Computed values

At the r2SCAN with a full core hole level, an O atom (neighbours Ga at 1.87 Å (which has 4 O), Ga at 1.89 Å (4 O), In at 2.13 Å (5 O)) in low-density amorphous InGaZnO₄ (4.75 g/cm³) (1 eV broadening applied, energies calibrated with the experimental ZnO peak, for defect-free quenched realization 6 after reorganising to a lower-energy structure) (remark: such values missed their lab check; a learned potential made the glass) shows an O K-edge onset energy (σ = 0.25 Mb) of 532.24 eV, a center of gravity of the O K-edge absorption from 528 to 548 eV of 538.58 eV, a location of the 1st of 2 maxima in the O K-edge absorption cross-section of 534.6 eV and an energy position of oxygen K-edge XANES peak 2 of 2 of 541.1 eV.